{"compound": "the reaction Rh(acac)(CO)2* → Rh(CO)2* + acac* on Rh(111) precovered with 10.2 O per nm²", "system": "1.57 nm² cell, acac: acetylacetonate", "method": "harmonic transition-state theory on RPBE//rev-vdW-DF2", "remark": "a lower path may have been missed; may be too fast, as any rise to the separated fragments isn't counted; the reactant is unbound in this method, so this means little", "base-10 logarithm of the forward reaction rate constant in s⁻¹ at 200 °C": -4.0, "base-10 logarithm of the forward reaction rate constant in s⁻¹ at 300 °C": -1.0, "base-10 logarithm of the forward reaction rate constant in s⁻¹ at 400 °C": 1.1}